| Formula | System | Theory | Remark | N 1s BE shift from the gas-phase SiH3(NiPr2) value for N with bonds to 2 C and Si [eV] |
|---|---|---|---|---|
| amorphous SiO2 after drying, with 1.4 free OH/nm² and exposed, strained Si centers | N atom (bonded to 2 C and Si, and to Si of the surface) of intact adsorbed SiH3(NiPr2), at a coverage of 0.69/nm² | HSE06 ΔSCF on r2SCAN+rVV10 geometries | not checked against measurements; one small patch, and a learned potential made the glass; the surface is metastable, as it has a lower form; at best metastable, as a reacted form is lower | 2.17 |